First-principles data

AuCu₅Sn₆ in C2/m, +1.5% strain applied along the [100] axis / TPSS / D(E) averaged from about 0.4 eV below to about 0.4 eV above EF: 0.347 states/eV per atom / energy relative to the unstrained structure: 0.945 meV/atom / uniaxial stress (tension positive): 0.978 GPa
TiHf₂Si₆ in C222, in the TiTa₂Si₆ lattice / PBEsol / mean NN distance: 2.541 Å / average of the 10 shortest interatomic distances from the Hf site: 2.686 Å